Q: What does PBE0-D3(BJ) give for gaseous Zr(SiMe3)4?
A: The Zr-Si distance (centre to ligand) is 2.749 Å, the intrinsic atomic orbital charge on the central Zr is 0.87 e and the Bader charge on the central Zr is 1.53 e.